Computed values

Q: What does r2SCAN+rVV10 give for NbTiSnS6 [No. 156]?
A: The electronic DOS in a window of about ±0.2 eV centered on the Fermi energy is 0.315 states/eV per atom.

Task: estimate the MACE-MPA-0 (machine-learned potential) result for TiFe6Ge6 [No. 71].
Answer: E_f -0.21 eV/atom

Task: estimate the rSCAN result for Ba2YAgO4 [P4/mmm] (at 10 GPa).
Answer: computed VBM–CBM gap 1.91 eV

Task: estimate the revM06 result for RaMoF6 [No. 166].
Answer: computed VBM–CBM gap 2.25 eV

Q: What does LAK give for ordered Sc0.5Al2.5BN4 [No. 156]?
A: The computed lowest direct band-gap energy E_dir is 2.666 eV.

Task: estimate the r2SCAN result for gadolinium fluoride [No. 194].
Answer: computed VBM–CBM gap 5.75 eV
Experimentally, GdF3 (Pnma) has a band gap of 11.0 eV (film).

Task: estimate the r2SCAN+D3(BJ) result for C10H10O4Te2 [No. 2] (pressurized to 0.5 GPa).
Answer: electron band mass 1.24 mₑ

Task: estimate the PBEsol result for Ta4MnRu [No. 59].
Answer: electronic DOS in a window of about ±0.4 eV centered on the Fermi energy 0.634 states/eV per atom

Task: estimate the PET-OMat-S (machine-learned potential) result for Ba2CdBi2 [No. 36].
Answer: compression modulus 25 GPa

Q: What does LDA give for TiSHBr [R3m]?
A: The computed lowest direct band-gap energy E_dir is 1.318 eV.

Q: What does r2SCAN give for HfZr2PdNi3Sb4 [No. 6]?
A: The mean atomic volume is 19.3 Å³/atom.

Task: estimate the PET-MAD-S 1.6 (machine-learned potential) result for Ge7SiC4 [P3m1].
Answer: E_f 0.58 eV/atom